Computed values

Within transition-state theory on HSE06-D3(BJ)//r²SCAN+rVV10, the etch step (*O)2SiF2 + HCl(g) → (*O)SiClF2 + *OH (HCl breaking the Si-O back bond; once the site has reacted with 1 HF) on amorphous SiO2 surface bearing 4.1 OH per square nanometre (starting geometry around one Si atom: Si-F bonds of 1.57 and 1.57 Å, Si-O bonds of 1.61 and 1.61 Å, in a cell of 1.45 nm²) (remark: r2SCAN+rVV10 missed its lab check on barriers; one patch of a glass that a learned potential made; one site of one small amorphous model; the surface is metastable, as it has a lower form) is found to have a log10 of the rate in s⁻¹ at which a free site reacts over the barrier with the gas at 1 Torr, 25 °C of -15.2, a log10 of the rate in s⁻¹ at which a free site reacts over the barrier with the gas at 1 Torr, 250 °C of -8.0, a log10 of the rate in s⁻¹ at which a free site reacts over the barrier with the gas at 1 Torr, 600 °C of -4.1, a log10 of the first-order rate constant in s⁻¹ for reaction of the adsorbed reactant at 25 °C of -12.9, a log10 of the first-order rate constant in s⁻¹ for reaction of the adsorbed reactant at 250 °C of -2.3 and a log10 of the first-order rate constant in s⁻¹ for reaction of the adsorbed reactant at 600 °C of 3.3.

The reaction SiHCl3(g) → SiCl3* + H* (dissociative adsorption) at two neighbouring rebonded atoms at a step's foot (bare Si and bare Si) on clean Si(001)-(2×1) with rebonded SB steps (4.73 nm² simulation cell) was studied in transition-state theory on rev-vdW-DF2//r²SCAN+rVV10 (remark: r2SCAN+rVV10 missed its lab check on barriers; a structure isn't fully relaxed; its electronic state is in doubt; the steps were kept buckled, though a level form with spins is lower in some methods), where its decadic logarithm of the rate per available site in 1/s, from the gas phase over the barrier, at 1 Torr and 400 °C equals 3.8, its decadic logarithm of the rate per available site in 1/s, from the gas phase over the barrier, at 1 Torr and 600 °C equals 3.4, its decadic logarithm of the rate per available site in 1/s, from the gas phase over the barrier, at 1 Torr and 800 °C equals 3.1, its decadic logarithm of the rate per available site in 1/s, from the gas phase over the barrier, at 1 Torr and 1000 °C equals 3.0, its log₁₀ of the first-order rate constant for reaction from the adsorbed state, in s⁻¹, at 400 °C equals 11.6 and its log₁₀ of the first-order rate constant for reaction from the adsorbed state, in s⁻¹, at 600 °C equals 11.7.

Within transition-state theory on RPBE//r²SCAN+rVV10, the reaction SiH3Cl(g) → SiH3* + Cl* (dissociative adsorption; SiH3 goes to the Ge atom and Cl to the Si atom) at neighbouring atoms of two dimers in one row (bare Si and bare Ge) on otherwise H-covered Si(001)-2×1 (2.36 nm² cell) (remark: r2SCAN+rVV10 missed its lab check on barriers) is found to have a decadic logarithm of the rate per available site in 1/s, from the gas phase over the barrier, at 1 Torr and 400 °C of -1.1, a decadic logarithm of the rate per available site in 1/s, from the gas phase over the barrier, at 1 Torr and 600 °C of -0.3, a decadic logarithm of the rate per available site in 1/s, from the gas phase over the barrier, at 1 Torr and 800 °C of 0.2 and a decadic logarithm of the rate per available site in 1/s, from the gas phase over the barrier, at 1 Torr and 1000 °C of 0.6.

The etch step (*Ge)(*GeH)2GeF + HF(g) → (*Ge)(*GeH)GeF2 + *GeH2 (HF breaking the Ge-Ge chain bond) on slab of Ge(110) whose top-layer atoms are each capped with one H (lateral cell size: 1.36 nm²) was studied in transition-state theory on HSE06-D3(BJ)//r²SCAN+rVV10 with a ωB97M-V cluster correction (remark: r2SCAN+rVV10 missed its lab check on barriers), where its log base 10 of the number of barrier crossings per second per open site from the gas at 25 °C and 1 Torr equals -26.9, its log base 10 of the number of barrier crossings per second per open site from the gas at 250 °C and 1 Torr equals -14.0, its log base 10 of the number of barrier crossings per second per open site from the gas at 600 °C and 1 Torr equals -7.0, its base-10 logarithm of the first-order rate constant in s⁻¹ for reaction of the adsorbed reactant at 25 °C equals -24.0, its base-10 logarithm of the first-order rate constant in s⁻¹ for reaction of the adsorbed reactant at 250 °C equals -8.5 and its base-10 logarithm of the first-order rate constant in s⁻¹ for reaction of the adsorbed reactant at 600 °C equals -0.2.